r²SCAN gives the (110) face of MgPtAgGa (space group F-43m) (6.7 Å thick film) a surface energy of 0.9 J/m².
r²SCAN gives the (001) face of Hf2CuGe2 (space group C2/m) (8.6 Å thick film) a surface energy of 1.8 J/m².
r2SCAN+SOC predicts that the (100) surface of W8Ru (space group I4/mmm) (9.4 Å film) (remark: doubtful: it includes the strain energy of another functional's geometry) has a surface energy of 4.2 J/m².
WC gives the (100) face of CaNi2Ga2 (space group P4/nmm) (8.2 Å thick film) a surface energy of 1.4 J/m².